Simulation summary

reaction 5/8 WSi2(s) + WCl5(g) → 13/8 W(s) + 5/4 SiCl4(g) by rev-vdW-DF2 (remark: this method missed its lab check, putting depositions too far uphill) -> electronic energy of reaction -2.40 eV, thermodynamic driving force as ΔG of reaction at 200 °C, each gas at 1 bar -2.44 eV, thermodynamic driving force as ΔG of reaction at 300 °C, each gas at 1 bar -2.44 eV, thermodynamic driving force as ΔG of reaction at 400 °C, each gas at 1 bar -2.45 eV